Gd8O8Br3 (space group C2/m); r2SCAN+rVV10; ρ: 7.19 g/cm3; ΔE vs. competing phases: 54 meV per atom; cohesion energy: 6.36 eV atom⁻¹
triclinic (SF3)(SOF2)(SO3F) (space group P1); r2SCAN+D4; ρ: 2.40 g/cm3